First-principles data

* tetragonal CdFe2Ti8Zn in I4/mmm, #139, +1.5% [001] uniaxial strain: vdW-DF-cx DOS within ~0.4 eV of E_F 0.840 states/eV per atom
* orthorhombic calcium selenate (CaSeO4) in Pmn21, #31: DFT (PBEsol) calculated band gap E_g 3.75 eV